With r²SCAN with HSE06 band edges, we obtain for an O dopant on a P site (O_P) in tetragonal CdP2 (site 8b at 0.02 0.02 0.63, in the growth that favours it most) (remark: further charges may be stable) a formation energy with Fermi level at valence band top (charge +1) of 1.38 eV, a formation energy with Fermi level at valence band top (charge 0) of 2.42 eV and a formation energy with Fermi level at valence band top (charge -1) of 3.40 eV.
Calculations on a dilute Se solute in CrGe in P213 with r2SCAN (remark: it replaces Ge; with a chemical potential of 0.0 eV for the replaced atom) yield a heat of solution from its element of -0.03 eV.
With r2SCAN, we obtain for the (100) Cu2HgSiSe2S2 surface in C2, No. 5 (terminated by half a layer of Cu over Se) an outer atoms move out from slab middle (Cu) of -1.11 Å.
Calculations on a Cr dopant on an As site (Cr_As) in tetragonal As2O5 (site 4a at 0.72 0.72 0, in equilibrium with the phases into which the crystal would decompose) with r²SCAN with HSE06 band edges yield a formation energy with Fermi level at valence band top (charge +1) of -0.48 eV, a formation energy with Fermi level at valence band top (charge 0) of 1.43 eV and a formation energy with Fermi level at valence band top (charge -1) of 4.37 eV.
Calculations on the (101) Si2BAs surface in I-42d, No. 122 (terminated by half a layer of Si over As, from the bulk band edges) with r2SCAN yield an ionization energy of 4.93 eV.
Calculations on LiTl(IO3)4 in P-1, No. 2 with r²SCAN+rVV10 yield a calculated layer band gap of 2.96 eV, a calculated layer least direct gap of 3.04 eV and a calculated layer band gap with spin-orbit coupling of 2.95 eV.
Calculations on Sn on Cd's site in Cd2SnSiAs4 in I-4 (site 2a at 0 0 0) with HSE06 yield a transition level above valence band (+2/+1) of 0.90 eV, a transition level below conduction band (+2/+1) of 0.02 eV, a transition level above valence band (+1/0) of 0.91 eV and a transition level below conduction band (+1/0) of 0.00 eV.
Calculations on interstitial Se in Zn2SnSe4 in I-4 with r²SCAN+rVV10 with HSE06 band edges yield a transition level above valence band (+2/+1) of 0.52 eV, a transition level below conduction band (+2/+1) of 1.25 eV, a transition level above valence band (+1/0) of 0.53 eV and a transition level below conduction band (+1/0) of 1.24 eV.
Calculations on the (10-11) ErOs2 surface in P63/mmc, No. 194 (terminated by Os over ErOs and, on the other side, terminated by ErOs over Er) with r2SCAN yield a mean surface energy of 2.42 J/m² and a mean tensile surface stress averaged over directions of 3.0 N/m.
With r2SCAN, we obtain for the (101) VGa surface in P4/mmm, No. 123 (terminated by VGa over VGa) an outer atoms move out from slab middle (V) of -0.14 Å and an outer atoms move out from slab middle (Ga) of 0.20 Å.
Calculations on the (01-12) CaPdF6 surface in R-3, No. 148 (terminated by F over 2 F) with r2SCAN yield a filled surface states above valence top of 0.31 eV and a tensile surface stress averaged over directions of 0.3 N/m.
With r2SCAN, we obtain for the (0001) Cr2Te3 surface in P-31c, No. 163 (terminated by half a layer of Cr over 3 Te) a surface energy of 0.43 J/m2.
Calculations on a disordered solid solution of ZnSiAs1.5P0.5 in I-42d, No. 122 with HSE06 yield a calculated band gap of 1.76 eV.
With r²SCAN+U, we obtain for a disordered solid solution of Ni0.5Co0.5Ta2O6 in P42/mnm, No. 136 a mean sizes of spin moments in atomic spheres (Co) of 2.62 μB and a mean sizes of spin moments in atomic spheres (Ni) of 1.71 μB.
With r2SCAN, we obtain for the (101) Sr2RhO4 surface in I41/acd, No. 142 (terminated by O over SrO and Rh) a work function of 4.18 eV.
With r²SCAN with HSE06 band edges, we obtain for a native Ge interstitial (Ge_i) in chalcopyrite BeGeP2 (remark: further charges may be stable) a zero phonon line (electron capture at charge +1) of 0.96 eV, a relaxation energy (electron capture at charge +1) of 0.43 eV, an emission peak if radiative (electron capture at charge +1) of 0.54 eV and an emission width at 300 K (electron capture at charge +1) of 0.35 eV.
With r²SCAN+rVV10, we obtain for NpHBr5 in C2/c, No. 15 a layer net moment of 3 μB per formula unit, a layer thickness between outermost nuclei of 4.06 Å, a layer spacing in the crystal of 6.60 Å and a shortest contact between layers of 3.74 Å.
With HSE06, we obtain for the (100) surface of SmCoO3 in Pnma (ending in 2 O over Sm, from the bulk band edges) (remark: 4f levels left out) an electron affinity of 4.37 eV.
Calculations on a Co dopant on a Zr site (Co_Zr) in pyrochlore-type La2Zr2O7 with r²SCAN with HSE06 band edges (remark: further charges may be stable) yield a transition level above valence band (0/-1) of 2.08 eV, a transition level below conduction band (0/-1) of 3.52 eV, a transition level above valence band (-1/-2) of 2.82 eV, a transition level below conduction band (-1/-2) of 2.79 eV, a transition level above valence band (-2/-3) of 4.80 eV and a transition level below conduction band (-2/-3) of 0.80 eV.
With r²SCAN with HSE06 band edges, we obtain for a native O interstitial (O_i) in wolframite-type InNbO4 (remark: further charges may be stable) a transition level above valence band (+2/+1) of 0.95 eV, a transition level below conduction band (+2/+1) of 3.85 eV, a transition level above valence band (+1/0) of 1.29 eV, a transition level below conduction band (+1/0) of 3.51 eV, a transition level above valence band (0/-2) of 2.69 eV and a transition level below conduction band (0/-2) of 2.12 eV.
With r2SCAN, we obtain for the (01-15) surface of delafossite AgAlO2 in R-3m (ending in half a plane of Ag over O) an outer atoms move out from slab middle (Ag) of -0.15 Å.
Calculations on a Cd vacancy (V_Cd) in AgCd2AlTe4 in I-42m, No. 121 with r²SCAN+rVV10 with HSE06 band edges (remark: further charges may be stable) yield a transition level above valence band (0/-1) of 0.21 eV, a transition level below conduction band (0/-1) of 1.61 eV, a transition level above valence band (-1/-2) of 0.40 eV and a transition level below conduction band (-1/-2) of 1.42 eV.
With r2SCAN, we obtain for the (001) Ba2SrPt surface in Pnna, No. 52 (terminated by Pt over 2 Ba) a work function of 2.31 eV.
With r²SCAN with HSE06 band edges, we obtain for a F dopant on an O site (F_O) in orthorhombic LaYO3 (site 8d at 0.19 0.57 0.69) (remark: further charges may be stable) a transition level above valence band (+1/0) of 5.33 eV, a transition level below conduction band (+1/0) of 0.98 eV, a transition level above valence band (0/-1) of 5.33 eV and a transition level below conduction band (0/-1) of 0.98 eV.